Task: estimate the rev-vdW-DF2 result for Mo1 Te4 Ti1 (space group #12) ([010] axis strained uniaxially by -2%).
Answer: atomic volume 25.7 Å^3/atom